Simulation summary

[r2SCAN] monoclinic CsTmSeO3Cl2 (P21/c, No. 14): C46 = -2.3 GPa
[r2SCAN] tetragonal NiMn4Zr5 (P4/mmm, No. 123): C11 = 161 GPa, C12 = 45.8 GPa, C13 = 74.0 GPa, C33 = 118 GPa, C44 = 61.7 GPa, C66 = 42.4 GPa
[r2SCAN] monoclinic Cu2Mg3Sr2 (C2/m, No. 12): C44 = 34.7 GPa, C55 = 16.6 GPa, C66 = 22.7 GPa, C15 = 0.2 GPa, C25 = 0.8 GPa, C35 = 1.6 GPa
[r2SCAN+rVV10] trigonal Mo2Se3S (P3m1, No. 156): C11 = 196 GPa, C12 = 48.8 GPa, C13 = 11.3 GPa, C33 = 49.3 GPa, C44 = 15.6 GPa, C14 = -0.1 GPa
[r2SCAN] orthorhombic Zn3AuSc2 (Pmm2, No. 25): C11 = 129 GPa, C12 = 51.9 GPa, C13 = 47.3 GPa, C22 = 193 GPa, C23 = 77.5 GPa, C33 = 207 GPa
[r2SCAN] La4NiSn8 (Pmm2): C11 = 125 GPa, C12 = 40.2 GPa, C13 = 37.0 GPa, C22 = 105 GPa, C23 = 43.3 GPa, C33 = 68.9 GPa
[r2SCAN+rVV10] C14H8Cd3N10S6 (P-1): C11 = 17.0 GPa, C12 = 13.0 GPa, C13 = 13.6 GPa, C22 = 25.3 GPa, C23 = 8.7 GPa, C33 = 33.7 GPa
[r2SCAN] tetragonal PtNi3La2Si4 (P-4m2, No. 115): C11 = 229 GPa, C12 = 60.2 GPa, C13 = 105 GPa, C33 = 202 GPa, C44 = 95.9 GPa, C66 = 27.4 GPa
[r2SCAN+rVV10] monoclinic WNbS4 (Pm, No. 6): C44 = 14.1 GPa, C55 = 14.4 GPa, C66 = 80.5 GPa, C15 = -3.8 GPa, C25 = 3.3 GPa, C35 = -0.2 GPa
[r2SCAN+U] orthorhombic VIn2O5 (Pna21, No. 33): C44 = 86.9 GPa, C55 = 85.9 GPa, C66 = 81.7 GPa
[r2SCAN] orthorhombic PtBa4O (Cmcm, No. 63): C44 = 10.8 GPa, C55 = 9.2 GPa, C66 = 4.8 GPa
[r2SCAN] trigonal SnCaF6 (P312, No. 149): C11 = 40.3 GPa, C12 = 19.9 GPa, C13 = 31.2 GPa, C33 = 77.7 GPa, C44 = 40.4 GPa, C15 = 10.0 GPa
[r2SCAN] triclinic Nb2Li8O9 (P-1, No. 2): C24 = 2.4 GPa, C25 = 2.5 GPa, C26 = -1.0 GPa, C34 = -1.8 GPa, C35 = -1.3 GPa, C36 = -0.7 GPa
[r2SCAN] monoclinic FePTe (P21/c, No. 14): C46 = -24.3 GPa
[r2SCAN] monoclinic Sc3LaSe6 (P21/m, No. 11): C11 = 95.3 GPa, C12 = 34.9 GPa, C13 = 52.6 GPa, C22 = 120 GPa, C23 = 50.5 GPa, C33 = 120 GPa
[r2SCAN] rhombohedral Re6P13 (R-3, No. 148): C11 = 358 GPa, C12 = 107 GPa, C13 = 90.3 GPa, C33 = 376 GPa, C44 = 96.2 GPa, C14 = -28.6 GPa